{"formula": "ZrSnSe4", "sg": "Pmn21", "case": "Ti substituting for Zr, 1 in 4", "xc": "r2SCAN+D3(BJ)", "energy of substitution [eV]": 0.92}
{"formula": "cubic MgZrPtAg", "sg": "F-43m, No. 216", "case": "Ti_Zr defect, substituted fraction x = 1/8", "xc": "BEEF-vdW", "remark": "doubtful: it includes the strain energy of another functional's geometry", "energy of substitution [eV]": 0.44}